Computed values

At the r2SCAN level, WMo2(110) in I4/mmm, tetragonal (t_film = 11.1 Å) shows a density of states within about 0.2 eV of the Fermi level of 0.682 states/eV per atom.

Experiment gives the (110) surface of GaP (F-43m) an electron affinity of 3.45 eV (single crystal, (110) face, cleaved surface, approximate preliminary value, photoemission). At the PBE0@PBE level, the (110) surface of zinc-blende GaP in F-43m (5.8 Å film) shows an electron affinity of 4.40 eV.

According to PBEsol, Nb3B2(100) in P4/mbm, tetragonal (t_film = 9.2 Å) has a mean distance to the nearest neighbour of 2.153 Å, a distance between the film's outermost nuclei of 8.000 Å and a shortest distance between two atoms of 1.757 Å.

At the rev-vdW-DF2 level, a sheet of 2H-WTe2 in P63/mmc (3 layers) shows a mean distance to the nearest neighbour of 2.742 Å, a height between the outermost atoms of 17.80 Å and a mean spacing of the layers of 7.075 Å.

According to LDA, a substitutional P impurity at the Si site (P_Si) (site 3 of 3) in GeSi3 in Pmma, orthorhombic (substitution level 1/24) has a calculated widest gap near the Fermi level of 0.208 eV and a calculated gap between filled and empty levels of 0.000 eV.

At the PBE level, TiCoGa5 in P4/mmm, tetragonal shows a density of states within about 0.4 eV of the Fermi level of 0.443 states/eV per atom.

At the PBE+D3 level, a neutral vacancy on the Si sublattice (V_Si) (site 1 of 2) in GeSi5N8 in I-4, tetragonal (cell size N_atoms = 28) shows a net spin moment of the cell of 4 μB and a largest spin moment on one atom of 0.480 μB.

According to PBEsol, a neutral P-on-In antisite defect (P_In) (site 3 of 5) in In5AlPAs5 in P1, triclinic (cell size N_atoms = 24) has a mean outward shift of the defect site's first shell of neighbours of -0.172 Å and a largest shift of a host atom of 0.248 Å.